Computed values

Formula  Case  Theory  Remark  Transition level above valence band of bixbyite In2O3 (+4/+2) [eV]
oxygen vacancy complexed with 2 H in the vicinity of the interface of amorphous Al₂O₃ with bixbyite-type In₂O₃(001)  d_int = 0.1 Å (in a-Al₂O₃, from interface #1)  HISS  one site in one model; one charge is only metastable; the passivant doesn't stay bonded at the defect; the defect moves or rebonds away from this site; includes a wider rearrangement of the stack; an unsure charge correction; its depth differs with its charge; the same calculation in HSE06 missed its lab check  3.56